First-principles data

Formula  System  Functional  Remark  Lowest unoccupied eigenvalue of the reacted slab, referenced to the vacuum level, with no gas-phase products present [eV]
amorphous SiO2 with a surface F coverage of 4.1 nm⁻²  etch step (*O)SiF3 + CH3F(g) → *OCH3 + SiF4(g) (CH3F breaking the last Si-O back bond; once the site has reacted with 1 HF), reaction site: Si, initial bonds to F: 1.56, 1.57 and 1.57 Å, to O: 1.61 Å, bond broken: 1.61 Å, cell area: 1.45 nm²  HSE06-D3(BJ)//r2SCAN+rVV10  one edge is a state of the slab's back; one patch of a glass that a learned potential made; one site of one small amorphous model; the surface is metastable, as it has a lower form  -2.04
H-covered Si(111) with one adatom bound to each topmost Si  etch step (*Si)3Si• + CH3F(g) → (*Si)3SiF + CH3(g) (the dangling bond taking F from CH3F), 1.15 nm² supercell  r2SCAN+rVV10  its k-points omit Γ, so the gap may be too wide  -3.83